Computed values

At the r2SCAN meta-GGA level, antimony at the tin position in KLiN2Sn in No. 115 (1/6 substitution) shows a computed widest gap in the density of states around EF of 0.707 eV and a computed HOMO-LUMO gap of 0.000 eV.